With DFT-r2SCAN, we obtain for SrPd4Sb2 (P42/mnm) an atomic volume of 20.2 Å3/atom. Calculations on AgTaP2O6(P2O7) (P212121) with DFT-r2SCAN yield a net spin moment of 0.00 μ_B/atom.